Computed values

Task: estimate the HSE06 result for rhombohedral Be$_2$BO$_3$H (R$\bar{3}$c).
Answer: calculated VBM–CBM gap 7.7 eV

Task: estimate the r2SCAN+rVV10 result for triclinic C$_{18}$H$_4$I$_4$N$_4$S$_4$ (P$\bar{1}$).
Answer: calculated VBM–CBM gap 1.5 eV

Task: estimate the SCAN result for tetragonal Cr$_2$LuYO$_8$ (I$\bar{4}$m2) (ISPIN = 1).
Answer: calculated VBM–CBM gap 0.0 eV

Q: What does r2SCAN give for orthorhombic BiAu$_2$Ba$_4$P (Pmmm) (+2.25% [001]/[010] shear strain)?
A: The calculated VBM–CBM gap is 0.4 eV.

Task: estimate the OFR2 result for monoclinic Re$_2$S$_2$SeTe (Pm).
Answer: calculated VBM–CBM gap 0.0 eV

Q: What does PBEsol give for trigonal Mo$_2$VHfN$_4$ (P3m1)?
A: The calculated VBM–CBM gap is 0.0 eV.

Task: estimate the GW (G0W0 from r2SCAN) result for triclinic C$_8$H$_9$NTe (P$\bar{1}$).
Answer: calculated VBM–CBM gap 3.7 eV

Q: What does HSE06 give for tetragonal zirconium oxysulfide (P4/nmm) (constrained to the UOS lattice)?
A: The calculated VBM–CBM gap is 2.0 eV.

Task: estimate the HSE06 result for CsHTe (P21/m) (at 0.5 GPa).
Answer: calculated VBM–CBM gap 2.8 eV

Task: estimate the HSE06 result for rhombohedral Pb$_2$Ge$_3$Se$_5$ (R$\bar{3}$m).
Answer: calculated VBM–CBM gap 0.4 eV

Q: What does HISS give for C12H8AuN5O3 (C2, no. 5)?
A: The calculated VBM–CBM gap is 2.8 eV.

Q: What does GW (G0W0 from r2SCAN) give for Al2Se3 (I41md)?
A: The calculated VBM–CBM gap is 4.2 eV.
Experimentally, Al2Se3 (defect wurtzite, P63mc) has a band gap of 3.1 eV (300 K).

Q: What does HSE06 give for monoclinic Mo$_2$Ba$_4$SO$_7$ (C2/m) (remark: doubtful: a missing or small moment may come from starting with too little spin, or none)?
A: The calculated VBM–CBM gap is 0.0 eV.

Q: What does sX-LDA give for InBi (P4/nmm) (-3.6% biaxial strain in the (100) plane)?
A: The calculated VBM–CBM gap is 0.0 eV.

Q: What does evGW0@PBEsol give for Ga8Se5S3 (P3m1)?
A: The calculated VBM–CBM gap is 2.2 eV.

Task: estimate the LDA result for hexagonal Al$_6$Ga$_2$Mn (P$\bar{6}$2m) (uniaxially strained by +2% along [0001]).
Answer: calculated VBM–CBM gap 0.0 eV

Q: What does r2SCAN+D3(BJ)+SOC give for monoclinic Zn$_4$Ru$_2$Y$_3$ (C2/m)?
A: The calculated VBM–CBM gap is 0.0 eV.

Q: What does SOGGA11-X give for orthorhombic Ga$_2$BPAs$_2$ (Imm2) (biaxially strained by +3% in the (001) plane)?
A: The calculated VBM–CBM gap is 2.7 eV.

Q: What does GW (G0W0 from r2SCAN) give for monoclinic Ni$_2$Pt$_3$Ti$_5$Ge$_5$ (C2)?
A: The calculated VBM–CBM gap is 1.1 eV.

Task: estimate the HSE06+D3(BJ) result for monoclinic C$_{18}$H$_8$N$_4$O$_2$ (C2/m) (uniaxially strained by +1% along [100]).
Answer: calculated VBM–CBM gap 2.8 eV

Task: estimate the AM05 result for cubic sodium carbide (Fm$\bar{3}$m).
Answer: calculated VBM–CBM gap 0.0 eV

Q: What does HSE06 give for monoclinic Cd$_4$KRbCs$_2$Sb$_4$ (C2/m) (at a pressure of 6 GPa) (remark: doubtful: the cell's symmetry or starting geometry may have kept it from a lower structure)?
A: The calculated VBM–CBM gap is 0.3 eV.

Q: What does PBEsol+DMFT give for Cu6ZnO8 (Fm-3m)?
A: The calculated VBM–CBM gap is 0.0 eV.

Task: estimate the HSE06 result for rhombohedral HgZn$_3$MnZr (R3m).
Answer: calculated VBM–CBM gap 0.0 eV